## a free-standing (10-10) film of 6 cation layers cut from wurtzite (P63mc) GaN, 2×1 cell, with 2 NH3 taken up on each face per 33 Å² cell
r2SCAN+rVV10 results
remark: not checked against measurements
mean cation q$_{Bader}$ (cation layer 1 from the surface, two-face average): 1.64 e
mean cation q$_{Bader}$ (cation layer 2 from the surface, two-face average): 1.62 e
mean cation q$_{Bader}$ (cation layer 3 from the surface, two-face average): 1.62 e

## CO$_2$ on H-covered Ru(0001) (θ_H = 1 ML, fcc hollows), adsorbed without dissociation, 0.99/nm²
rev-vdW-DF2 results
remark: not checked against measurements
energy of adsorption, negative when adsorption is favorable: -0.15 eV

## the gas-phase oxidative addition Ir(MeCp) + NH3 → IrH(MeCp)(NH2)
ωB97M-V//ωB97X-D3(BJ) results
κ$_{Eckart}$ at 100 °C for the highest TS on the triplet path: 1
κ$_{Eckart}$ at 200 °C for the highest TS on the triplet path: 1
κ$_{Eckart}$ at 300 °C for the highest TS on the triplet path: 1
κ$_{Eckart}$ at 400 °C for the highest TS on the triplet path: 1

## TiN(111)/o-Hf$_{0.5}$Zr$_{0.5}$O$_2$/TiN(111) capacitor with 5.6 excess O atoms/nm², O atom (bonded to 3 Ti at 2.09 to 2.40 Å and 2 Zr at 2.21 to 2.28 Å; 1.4 Å outside the electrode's outer plane that the polarization points away from) in a stack
PBEsol ΔSCF on r2SCAN geometries results
remark: atoms' shifts narrowly missed their lab check; one small model of the interface; the oxide has a head-to-head domain wall; the shift's zero is unsure by a few tenths of an eV
ΔBE(O 1s) vs. the o-Hf$_{0.5}$Zr$_{0.5}$O$_2$ mean at 3–5.5 Å from the metal: -0.42 eV
initial-state part of the O 1s shift (relative to the mean line 3 to 5.5 Å from the metal in the orthorhombic Hf0.5Zr0.5O2): 0.11 eV
final-state (screening) part of the O 1s shift (relative to the mean line 3 to 5.5 Å from the metal in the orthorhombic Hf0.5Zr0.5O2): -0.53 eV

## antipolar Pbca ZrO$_2$ co-doped with 3.12% La on the cation sublattice and 1.56% F on the anion sublattice, zero pressure, one Zr$_{31}$LaO$_{63}$F SQS
HSE06 on r2SCAN+rVV10 geometries results
remark: not checked against measurements
calculated VBM–CBM gap (counting any defect levels): 5.4 eV

## free-standing α-Al$_2$O$_3$ in the corundum structure (R$\bar{3}$c, (0001) slab, thickness = 7 cation layers), indexed on a 4.8 × 4.8 × 13.0 Å cell, 2×2 cell, bare, doped with 1 Y for Al per 78 Å² cell, dopants in the middle layers
one-shot HSE06 on r2SCAN+rVV10 orbitals and geometries results
remark: not checked against measurements; the k-mesh can miss a band edge
ionization energy of the surface with the higher vacuum level: 7.51 eV
ionisation energy I measured to the lower of the slab's two vacuum levels: 7.13 eV
EA (higher-vacuum-level surface): 1.56 eV
electron affinity of the surface with the lower vacuum level: 1.18 eV
calculated VBM–CBM gap (counting any surface states): 6.0 eV

## a-HfAl$_2$O$_5$, reaction Al-O + H2O → Al-OH + H-O of one molecule with one Al-O bond, at a 1.77 Å scissile bond chosen as representative, where the attacked aluminum has 4 O ligands and the leaving oxygen binds 2 Al and 1 Hf at 113° and 142° to the bond
r2SCAN on r2SCAN+rVV10 geometries results
remark: not checked against measurements; a learned potential made the glass; other bonds change too; the search is unsure in glasses with a metal
initial-state energy (molecule next to the bond) referenced to the free gas and the bare glass: 0.61 eV

## IrSi (space group Pnma), (201) surface, outer planes as cut: Ir/Si/Si/Ir at depths of 0.0/0.4/0.7/1.1 Å, axes: 5.6 × 3.3 × 6.3 Å
optB88-vdW//rev-vdW-DF2 results
remark: not checked against measurements
γ$_{surf}$: 2.4 J/m^2

## molecule of N$_2$ occupying an interstice of an amorphous InGaZnO$_4$ network quenched at 3 kelvin per picosecond, at a void-edge site hosting molecular N$_2$ at q = 0, neither N coordinated to a metal, E$_F$ = E$_C$, N$_2$ gas reference
HSE06 results
remark: a learned potential made the glass; not checked against measurements; without dispersion; one site in one model; includes a lasting rearrangement of the glass
ΔE$_f$ (charge 0): 0.93 eV

## wurtzite Al$_{0.67}$Sc$_{0.33}$N(0001) thin-film capacitor with its top and bottom Al(111) electrodes shorted together, 8 cation planes thick, ordered alloy with zigzag chains of the rarer cation, fcc Al strained to fit the film, abrupt single-domain model, with 1/3 H added for each outermost cation at its top interface, polarized toward the top interface, at the interface that the polarization points toward
r2SCAN+rVV10 results
remark: not checked against measurements; an electrode reconstructed
interplanar distance from the film's interfacial cation layer to the nearest electrode plane: 2.94 Å
first-layer buckling of the electrode: 0.18 Å
total Bader charge in the interface-side half of the electrode slab: -0.18 e/nm²
avg. Bader charge, outermost film H: -0.86 e
avg. Bader charge, outermost film N: -2.23 e
largest outward offset of the film's H from its terminal cation layer: 1.43 Å

## a-TiO$_2$ (4.1 OH/nm²), reaction O-H* + Hf(NMe2)4 → O-Hf(NMe2)3* + HNMe2 (Hf(NMe2)4 = tetrakis(dimethylamido)hafnium) at a full inhibitor layer of ethanol (bound by EtOH + OH* → C2H5O* + H2O; 4.1 per nm²), less one molecule per cell,, slab cell with a surface area of 1.46 nm²
r2SCAN+rVV10 results
remark: one patch of a glass that a learned potential made
TS bond length of the reacting H–N pair: 2.28 Å
TS bond length of the reacting Hf–O pair: 2.39 Å
TS bond length of the reacting O–H pair: 0.98 Å
TS bond length of the reacting Hf–N pair: 2.19 Å

## amorphous Si3N4 with 4.3 NH2 and 4.3 NH per nm², carrying the product of Ru(chd)(CO)3 → Ru(chd)(CO)2* + CO, reaction Ru(chd)(CO)2* + H2 → Ru(chd)(CO)(H2)* + CO (with the co-reactant's H-H bond parted), 1.16 nm² slab cell, gas phase at 10 Pa
transition-state theory on r2SCAN+rVV10 results
remark: not checked against measurements; a lower path may exist; its edge-sharing tetrahedra may be unusually reactive; one patch of a glass that a learned potential made; the slab has a lower form; with estimated vibrations
lg(A/s⁻¹) for the forward reaction of the adsorbed reactant, T = 250 °C: 12.0
log10(k/s⁻¹) from the adsorbed state at 250 °C: -4.3

## clean (100) surface of silicon with p(2×2) ordering of buckled dimers, reacted SiHCl3 (split into Cl2HSi (on Si) and Cl (on Si)), surface concentration Γ = 0.85 nm⁻²
r2SCAN on r2SCAN+rVV10 geometries results
remark: other products may be lower
ΔVL on adsorption with respect to the adsorbate-free substrate: 0.09 eV

## polar orthorhombic ZrO$_2$ (space group 29) with cation-site Y at 18.8% and compensating O vacancies on 4.69% of the O sublattice, zero pressure, one Zr$_{26}$Y$_6$O$_{61}$ SQS
r²SCAN results
remark: the polar phase is strongly distorted; a more distorted form of the stress-free polar phase is lower
mean static k value at fixed strain: 28.7
average ion-clamped dielectric constant ε$_∞$: 4.77
κ along the long axis a (static, fixed strain): 23.2
constant-strain static dielectric constant, b-axis component: 27.2
clamped static relative permittivity along the polar axis c: 35.7

## Ge-Ge bond cleavage in GeH$_2$F-GeH$_3$ (a cluster model of germanium) by OH⁻ in aqueous solution, 3 added explicit waters, c(etchant) = 1 mol/L, along the associative path
r2SCAN-D4/SMD//B3LYP-D4 results
remark: this method missed its lab check; ωB97M-V's barriers for Ge and SiGe are far above those from measured etch rates
Gibbs energy of activation at 25 °C taken as the largest increase from the reactants or any preceding minimum: 70.8 kJ mol⁻¹
log10(k$_{Eyring}$/s⁻¹) per bond at 25 °C with 1 mol/L etchant: 0.4

## BCl$_2$ adsorbed on the clean Cu(111) surface, adsorbed without dissociation, 1.14/nm²
r2SCAN+rVV10 results
remark: this method missed its lab check; a lower site may have been missed
energy of adsorption, negative when adsorption is favorable: -2.56 eV